Calculated properties

[r2SCAN] trigonal MgZn3S2Se2 (P3m1), -2.25% axial strain in the [0001] direction: lowest Γ-point phonon frequency excluding acoustic modes (imaginary reported as negative) = 45.14 cm⁻¹
[LDA] cubic FeRu (Fd-3m) (remark: not the ground state): magnetic moment per atom = 0.00 μ_B/atom
[PW91] Mo2SeS3, nanosheet, ε = +1.6% along the shortest lattice translation, zero transverse strain (remark: doubtful): harmonic average of the effective mass of holes over crystal directions = 0.578 m_e
[PET-OMAD-S (machine-learned potential)] rhombohedral IrPb (R-3m): elastic-constant Debye temperature T_D = 148.2 K
[MS2] tetragonal hafnium zirconate (HfZrO4) (P-4m2): calculated smallest valence-to-conduction band gap at the same k-point = 4.693 eV
[PBEsol] In5GaSe6, sheet, +3% biaxial strain in its plane: electron affinity = 4.67 eV
[PBE] orthorhombic ScFeRh (Imma), ε_biax = +1.5% in the (001) plane: longest Fe–neighbour distance in the first coordination sphere = 2.541 Å, lattice strain Δd/d_0 of the (001) planes = -1.563 %
[r2SCAN] WPtS4 (P2/m), at 1 GPa: density of states within about 0.2 eV of the Fermi energy = 0.426 states/eV per atom